Calculated properties

crystal; symmetry; case; method; remark; result
bulk AlN (P63mc) in which selenium occupies 6.25% of the nitrogen positions (impurity density 3.0×10²¹ cm⁻³); -; neutral dopants in a periodic supercell, lattice constants fixed at the undoped r2SCAN values, 3m site symmetry; r²SCAN; "not checked against measurements; the structure may be peculiar to so small a cell"; "mean bond distance between the selenium atom and its first neighbours 2.275 Å; shortest Se nearest-neighbor distance 2.263 Å; longest bond length around Se 2.310 Å; Se offset from the regular lattice position 0.03 Å; magnetic moment per impurity atom 1 μ_B; avg. NN bond length of the replaced host atom (undoped) 1.891 Å"
ZnO; P63mc; Al on Zn's site at the threading edge (a-type) dislocation, Burgers vector 1/3⟨11-20⟩, line along [0001], glide plane (1-100), core structure: 8 ring, one defect per 10.4 Å of line; HSE06 on r²SCAN geometries; the same calculation in r2SCAN missed its lab check in Si; "defect–dislocation interaction energy, attraction counted as positive, Fermi energy 0.21 eV above the valence band edge 0.44 eV; defect–dislocation interaction energy, attraction counted as positive, Fermi energy 2.45 eV above the valence band edge 0.44 eV"
NaCl-type AlN with beryllium substituting for 18.8% of the cations and charge-balancing vacancies at 6.25% of the nitrogen positions; -; relaxed lattice parameters and positions (zero stress), one Al39Be9N45 SQS, no configurational averaging; LDA; the same calculation in r2SCAN+rVV10 missed its lab check; total energy relative to the wurtzite structure 208.0 meV per formula unit
amorphous In-Ga oxide (In:Ga = 1:2); -; "Ga atom (bonded to 5 O; 3.70 Å from the defect) at an O vacancy holding two H (charge +2; as one H on metal and a hydroxyl; the missing O was bonded to 1 In and 2 Ga; nearest metals Ga at 1.9 Å, In at 2.2 Å, Ga at 2.5 Å, Ga at 2.8 Å and Ga at 3.6 Å)"; r²SCAN; "not checked against measurements; a learned potential made the glass; without the cell's charged background, about 0.2 eV higher per unit of positive charge; with the core hole its sign may differ"; "Ga 1s binding energy shift without final-state effects, relative to the Ga average in the defect-free film -0.12 eV; Ga 1s binding energy shift in the initial-state approximation, relative to the same atom without the defect 0.09 eV"
fluorinated (-111) face of monoclinic-phase HfO2 carrying 18.3 fluorine atoms per square nanometer; -; Cl atom (bonded to Al, and to Hf of the surface) of intact adsorbed AlMe2Cl, θ = 0.76 nm⁻²; r²SCAN ΔSCF on r²SCAN+rVV10 geometries; "its lab check passed, but had no case like this; the surface is metastable, as it has a lower form; a bond of the surface opens"; binding energy Eb of the chlorine 2p3/2 level with respect to the vacuum level of the surface without adsorbates (calibrated to one measured line) 205.27 eV
a bilayer of GaSe-type GaInTe2 (Te-Ga-In-Te from the bottom) in AbbA AbbA stacking; -; sites lettered from the bottom, anions in capitals; optB86b-vdW; "not checked against measurements; sensitive to the choice of valence shells"; "relative stacking energy (AbbA BccB set to zero) 102.51 meV per unit cell; spacing of the atomic planes bounding the van der Waals gap 4.157 Å"
initially clean, unterminated 4H-SiC(11-20) after adsorbing 18.6 nm⁻² of Cl; -; reaction 1/2 Cl2(g) → Cl(surface), surface unit cell of 1.07 nm²; r²SCAN+rVV10; "this method missed its lab check on metals; a rebuilt layer, which a real surface needn't reach"; "mean differential reaction energy over the range from zero to this coverage -1.58 eV; mean energy change of the reaction on going from 14.9 nm⁻² to this coverage -0.18 eV"
the reaction CH3CH(CH3)OH* → CH3CH(CH3)O* + H* on Mo(110) precovered with 5.3 Br per nm²; -; 1.12 nm² cell; rev-vdW-DF2; -; "oxygen-hydrogen distance in the activated complex (bond being broken) 1.31 Å; transition-state imaginary-mode wavenumber with immobile slab atoms, sign dropped 1341 cm⁻¹; net Bader charge of the adsorbate at the transition state -0.44 e; ΔE_ZPE‡ for the forward reaction -0.20 eV"
transition state of the gas-phase oxidative addition Ru(cod)(CO)2 + SiH2Cl2 → Ru(SiH2Cl)(cod)Cl(CO)2; -; "singlet path; cod: 1,5-cyclooctadiene"; ωB97X-D3(BJ); -; "absolute value of the imaginary frequency 112 cm⁻¹; net Hirshfeld charge on the first reactant moiety 0.21 e"
(101) face of alpha-cristobalite SiO2 carrying 4.9 hydroxyls per square nanometre as single silanols; -; "C atom (in C3H9O4Si; bonded to 3 H and O; one of 2 alike) of the adsorbed product of the step O-SiMe2(OMe)* + O3 → O-SiMe(OMe)(OOOMe)* (earlier: SiMe2(OMe)2 binds at O-H and loses OMe as MeOH), θ = 0.61 nm⁻²"; r²SCAN ΔSCF on r²SCAN+rVV10 geometries; "its lab check passed, but had no case like this; the product may have lower forms"; binding energy Eb of the carbon 1s level with respect to the vacuum level of the surface without adsorbates (calibrated to one measured line) 292.20 eV
Ni3Sn4; C2/m; Ni3Sn4-type structure, axes b < c < a, β = 105°, in shear on (001) along [010], other stresses relaxed; r²SCAN; -; "ΔV/V0 at shear strain γ = 17% 1.9 %; ΔV/V0 at shear strain γ = 17.5% 2.0 %; ΔV/V0 at shear strain γ = 17.9% 2.2 %; ΔV/V0 at shear strain γ = 18.4% 3.4 %; ΔV/V0 at shear strain γ = 19.2% 4.0 %; ΔV/V0 at shear strain γ = 21% 4.3 %"
SiO2 on unstrained Si0.25Ge0.75(001); -; "Ge atom (bonded to 1 Si at 2.50 Å and 2 Ge at 2.54 to 2.56 Å; 0.0 Å from the defect's centre; 0.1 Å into the Si0.25Ge0.75 from the interface) at a Ge dangling bond (backed by two Ge and one Si) (charge -1; 0.1 Å into the Si0.25Ge0.75 from the interface) in a stack"; HSE06 ΔSCF; "atoms' shifts narrowly missed their lab check; one small model of the interface; the alloy is an ordered stand-in"; Ge 2p binding energy shift with respect to the same atom without the defect -1.38 eV
otherwise clean AlN(10-10); -; "reaction Ga(CH3)2* + H* → GaCH3* + CH4(g) (elimination from an adsorbed fragment; the group's CH3 leaves with the other site's H) at two bonded surface atoms (Al-H and N-Ga(CH3)2), 1.23 nm² cell"; transition-state theory on ωB97M-V//r²SCAN+rVV10; "not checked against measurements; the forward barrier counts from a state in which a bond has already changed; the surface rearranged as it relaxed"; "log10 of the rate constant in s⁻¹ from an intermediate at 1100 °C 6.9; log10 of the rate constant in s⁻¹ from an intermediate at 1350 °C 7.9; log10 of the rate constant in s⁻¹ from an intermediate at 1600 °C 8.7"
fluorine substituting for oxygen in amorphous InGaZnO4 generated with a cooling rate of 3 K/ps; -; O site coordinated by two Zn (2.02, 2.10 Å) and two In (2.07, 2.12 Å) in the pristine host; DD-PBE0; "a learned potential made the glass; not checked against measurements; one site in one model; includes a lasting rearrangement of the glass"; Fermi level, counted upwards from the conduction band minimum, at which the ion takes two electrons and parts into a neutral O vacancy and a distant ion (charge +1) 0.28 eV
gaseous Y(NH2)2; -; name: diamidoyttrium; binary-encounter-Bethe (BEB) theory on G0W0 levels//ωB97X-D3(BJ); not checked against measurements; "total electron ionization (EI) cross-section maximum 11.9 Å²; electron energy E_max at peak ionization cross section 63 eV"
MFM capacitor of tetragonal (P4mm) KNbO3 (001) with its TiN(001) top and bottom electrodes shorted; -; 16 cation planes thick, ending in NbO2 below and KO above, rock-salt TiN strained to fit the film, started as one domain, polarized away from the top interface; LDA on r²SCAN+rVV10 geometries; "not checked against measurements; the electrode is strained by up to 6.0%; sensitive to the k-mesh; carriers spilled into the film in r2SCAN+rVV10, so barriers and fields reflect a pinned band edge, not the interface"; out-of-plane internal field E_int in the film (positive if parallel to the polarization) 0.3 MV/cm
reaction Ru(Me-amd)2(CO)2* → Ru(Me-amd)(CO)2* + Me-amd* on Al-terminated RuAl(100) precovered with 1.9 CH3CH(CH2)CH3 per nm²; -; 1.61 nm² cell, Me-amd: N,N'-dimethylacetamidinate; harmonic transition-state theory on rev-vdW-DF2; "this method missed its lab check on clean surfaces' barriers; the barrier may be far too high, as the path may not begin at the reactant's lowest pose; DFT didn't follow the whole path; may be too fast, as any rise to the separated fragments isn't counted"; "log10(kf/s⁻¹) at 200 °C 2.3; log10(kf/s⁻¹) at 300 °C 4.1; log10(kf/s⁻¹) at 400 °C 5.3; log10(sr) at 300 °C, with sr the reactive sticking coefficient without blocking by the layer 0.0"
monoclinic ZrO2; P21/c; Ga on Zr's site next to Nb on Zr's site, charge -1, spin 1/2, about C1 symmetry, nucleus: O with 1 Nb at 2.00 Å and 2 Zr at 2.10 to 2.14 Å, 2.0 Å from the atom with the most spin; HSE06; -; "isotropic ¹⁷O HFCC 4.05 MHz; axial component of the ¹⁷O hyperfine tensor, (A∥ − A_iso)/2 -3.57 MHz; atomic spin population (Voronoi partitioning) 0.024 electrons; site-projected net spin of s character (PAW sphere) -0.001 electrons; l = 1 component of the spin population in the atom's PAW sphere -0.001 electrons"
amorphous Ga-Zn oxide (Ga:Zn = 2:1); -; "O atom (bonded to 2 Ga and 1 Zn; 3.32 Å from the defect) at an O vacancy (charge +2; the missing O was bonded to 2 Ga and 2 Zn; nearest metals Ga at 2.1 Å, Ga at 2.3 Å, Zn at 2.4 Å, Zn at 2.7 Å and Ga at 3.6 Å)"; HSE06 on r²SCAN geometries; "such values missed their lab check; a learned potential made the glass"; nuclear quadrupole coupling constant C_Q of ¹⁷O 4.47 MHz
amorphous In-Ga-Zn oxide (In:Ga:Zn = 2:1:3); -; "O atom (bonded to 1 In, 1 Ga and 1 Zn; 3.33 Å from the defect) at an O vacancy holding one H (charge +1; as H on metal; the missing O was bonded to 2 In and 2 Zn; nearest metals Zn at 2.0 Å, In at 2.1 Å, In at 2.4 Å, Zn at 2.5 Å and Zn at 3.5 Å)"; r²SCAN; "such values missed their lab check; a learned potential made the glass"; "nuclear quadrupole coupling constant C_Q of ¹⁷O 3.11 MHz; quadrupole asymmetry parameter η 0.49"
wurtzite GaN; -; Mn_{Ga}-V_{N} associate, charge -1, spin 2, about C1 symmetry, nucleus: Ga with 4 N at 1.92 to 1.96 Å, 5.36 Å from the atom with the most spin; DD-PBE0 on HSE06 geometries; "may be spin-contaminated; the isotropic part lacks core polarization"; "gallium-69 contact hyperfine constant -14.8 MHz; anisotropic part (A∥ − a_iso)/2 of the ⁶⁹Ga hyperfine interaction -0.43 MHz"
ordered Hf0.5Zr0.5O2; P21; point defect Au_{i}, ordered phase of the alloy; r²SCAN; "the guest may have taken a host atom's site; this charge state isn't settled"; Au–Zr nearest-neighbour bond length for charge -2 2.46 Å
a-In–Ga–Zn–O with cation ratio In:Ga:Zn = 3:2:1; -; "In atom (with a share of the trapped electrons; neighbours O at 2.15, 2.18 and 2.33 Å; nearest metal In at 3.02 Å; 4.11 Å from the defect) at an O vacancy holding one H (charge -1; as H on metal; the missing O was bonded to 1 In, 1 Ga and 2 Zn; nearest metals Ga at 1.8 Å, Zn at 2.1 Å, In at 2.4 Å, Zn at 2.7 Å and Ga at 3.2 Å)"; r²SCAN; "such values missed their lab check, which had only other elements; a learned potential made the glass; it may ionize in a larger cell; metals trap two of the electrons, and in HSE06 such forms are almost never as stable as charge +1; the sign means little, as η is near 1"; "¹¹⁵In C_Q -223 MHz; quadrupole asymmetry parameter η 0.97"
uncovered In0.5Ga0.5As(110) substrate; -; recoil ejection of As from the surface, kick 25° from the outward normal at a random open azimuth to the As atom, which has 2 As-In and 1 As-Ga bonds to the surface and is outermost, 1.46 nm² cell at 0 K; RPBE on r²SCAN geometries; not checked against measurements; unrelaxed removal energy of neutral As (all atoms fixed) 4.52 eV
2H-MoSe2; P63/mmc; Fe on Mo's site; r²SCAN+rVV10; -; "local magnetic moment on the Fe atom in charge state -1, within its PAW sphere 2.61 μ_B; local magnetic moment on the Fe atom in charge state -2, within its PAW sphere 2.84 μ_B"
one carbon atom introduced into the amorphous Ru70Ta30 structure; -; avg. over cells, w/o ZPE; r²SCAN; "not checked against measurements; for H in metallic glasses such barriers are mostly above the measured ones; a learned potential made the glass"; "activation energy of permeation per atom, from diamond 1.13 eV; Ea for diffusion 1.33 eV"
AlH3(N(CH3)3) adsorbed on Al/Ir-terminated IrAl(110) precovered with 6.8 Cl per nm²; -; 1.02 nm² surface supercell; rev-vdW-DF2; "this method missed its lab check on clean surfaces; it may split as it lands"; "adsorption energy ΔE_ads (exothermic negative) -3.24 eV; change in adsorption energy relative to the clean surface (positive = weaker binding) 0.42 eV"
orthorhombic-phase Hf0.5Zr0.5O2 layer contacted on both sides by W(001), with oxygen added at 6.0 atoms nm⁻²; -; "added N atom (bonded to 4 W at 1.93 to 2.20 Å; in the electrode's outer plane that the polarization points towards) at N on O's site (in the electrode's outer plane that the polarization points towards) in a stack"; LAK ΔSCF on r²SCAN geometries; "atoms' shifts narrowly missed their lab check; one small model of the interface; the stack has a lower, rebuilt form; includes a wider rearrangement of the stack; atoms move off their sites; the oxide's binding energies are probably too high"; N 1s CEBE (zero at EF, scale calibrated to one measured line) 397.41 eV
SnO2 glass; -; one triplet O2 molecule; transition-state theory on r²SCAN on r²SCAN+rVV10 geometries; "not checked against measurements; a learned potential made the glass; the search can miss sites where the gas takes an electron or reacts; uncertain by an order of magnitude or more; a real film may be far more permeable; in some cells the gas is partly an ion, which semilocal DFT favours, or some of the gas's spin passes to the glass, or a lower path may be missing, or what the saddle joins is unconfirmed, or the barrier is only a lower bound for its path, or the top is approximate, as no saddle converged, or one of the path's saddles is unconfirmed, so the barrier may be too low"; "base-10 logarithm of the dilute-gas permeability P in mol/(m s Pa) at 25 °C, median across 5 cells -85.3; base-10 logarithm of the dilute-gas permeability P in mol/(m s Pa) at 200 °C, median across 5 cells -59.7; base-10 logarithm of the dilute-gas permeability P in mol/(m s Pa) at 400 °C, median across 5 cells -46.7"
pristine Rh(111) slab; -; band of the antisymmetric Co-C stretch of CH bonded to two C and Co (2 modes per cell) at the reacting site after the step CoCp(CO)2 → Co(C5H5)(CO)* + CO*, 1.0 nm² supercell; rev-vdW-DF2; "such values missed their lab check in r2SCAN+rVV10; the product may have lower forms"; intensity-weighted average harmonic wavenumber 352 cm⁻¹
near-interface O interstitial in HfO2/Si(001); -; 7.1 Å into the amorphous HfO2 from interface 2, the lower (001) face of Si against HfO2, bonded to 2 Hf + 1 O at charge 0, bonded to 3 Hf at charge -2, Fermi level at the VBM of Si, against O2 molecules; HISS; "one site in one model; not checked against measurements"; defect formation energy in charge state 0 1.10 eV
SiO2 on Si(110); -; "O atom (bonded to 2 Si at 1.60 to 1.68 Å with an angle of 124°; 3.2 Å from the defect's centre; 4.3 Å into the amorphous SiO2 from the interface) at a Si dangling bond (backed by two O and one Si) with added O (charge -1; 1.8 Å into the amorphous SiO2 from the interface) in a stack"; r²SCAN ΔSCF on HSE06 geometries; "atoms' shifts narrowly missed their lab check; one small model of the interface"; O 1s chemical shift from the average binding energy in the bulk-like region of the amorphous SiO2 in the absence of the defect -1.47 eV